Crystal  Space group  System  Functional  Remark  Defect formation energy E^f for a mid-gap Fermi level [eV]
I-Cu2WS4  I-42m  substitutional Nd impurity at the Cu site, at the defect's most favorable μ limit  r2SCAN+rVV10 with HSE06 band edges  further charges may be stable  3.52